Computed values

* ZrNbGaC in P-6m2, P-6m2 order with 0% unlike pairs: DFT-HSE06 (remark: doubtful: it includes the strain energy of another functional's geometry) ΔEf -0.76 eV atom⁻¹
* Y2ZnIn in #123: RPA@r2SCAN ΔEf -0.49 eV atom⁻¹
* Mn2Fe5In in #139: DFT-PBEsol ΔEf 0.16 eV atom⁻¹
* C6H8As2O4S in #11: rVV10 ΔEf -0.26 eV atom⁻¹
* Sn4CGe3 in #156: r2SCAN+rVV10+SOC (remark: doubtful: it includes the strain energy of another functional's geometry) ΔEf 0.44 eV atom⁻¹
* TiPtSe2Te2 in #156: r2SCAN+D3(BJ) ΔEf -0.72 eV atom⁻¹
* Ti5Mg3 in #65: DFT (LDA) (remark: doubtful: it includes the strain energy of another functional's geometry) ΔEf 0.21 eV atom⁻¹
* Ta2Ag in #69: PET-MAD-S 1.6 (machine-learned potential) (remark: doubtful: it relaxed to a cell whose proportions differ from the given one's by over 8%) ΔEf 0.15 eV atom⁻¹
* ZrCrNb2C4 in C2/m: DFT-r2SCAN (remark: doubtful: it includes the strain energy of another functional's geometry) ΔEf -0.55 eV atom⁻¹
* Sr2AuCuP2 in #187: DFT (LDA) (remark: doubtful: it includes the strain energy of another functional's geometry) ΔEf -0.90 eV atom⁻¹
* In2Ga3AlAs6 in C2, C2 order with 36% unlike pairs: MS0 (remark: doubtful: it includes the strain energy of another functional's geometry) ΔEf -0.36 eV atom⁻¹
* Sc4NiAu2Ga in R-3m: DFT-HSE06 ΔEf -0.71 eV atom⁻¹
* Nb8Re in #139: DFT-HSE06 ΔEf -0.12 eV atom⁻¹
* Ti8Ru3Ag in P4/mmm: optB88-vdW (remark: doubtful: it includes the strain energy of another functional's geometry) ΔEf -0.41 eV atom⁻¹
* Ge4Si7C in #156: DFT (LDA) (remark: doubtful: it includes the strain energy of another functional's geometry) ΔEf 0.23 eV atom⁻¹
* Ba2GaTaO6 in #225: SCAN ΔEf -3.05 eV atom⁻¹
* Mo3PtS7Te in #6: r2SCAN+D3(BJ) ΔEf -0.68 eV atom⁻¹
* Sc2SbTe in #59: PET-OMAD-S (machine-learned potential) ΔEf -1.15 eV atom⁻¹
* SnSTe in #39: r2SCAN+rVV10 ΔEf -0.26 eV atom⁻¹
* Be2Zn3SSe4 in #119: DFT (LDA) (remark: doubtful: it includes the strain energy of another functional's geometry) ΔEf -0.74 eV atom⁻¹
* Co3Al3Si in R-3m: DFT-PBEsol ΔEf -0.51 eV atom⁻¹
* delafossite-type CuNbN2: DFT-r2SCAN ΔEf -0.58 eV atom⁻¹
* Ni4GeS4Se in #160: PET-OMat-S (machine-learned potential) ΔEf -0.16 eV atom⁻¹
* 14H-SiC: MS-PBEl (remark: doubtful: it includes the strain energy of another functional's geometry) ΔEf -0.27 eV atom⁻¹; vs experiment: SiC (phase not stated): formation enthalpy = -65.3 kJ/mol (298 K)